DFT results

Task: estimate the DFT (PBEsol) result for a (100)-oriented surface of Pb4AuCo (I422, #97) (6.9 Å film).
Answer: work function φ 3.65 eV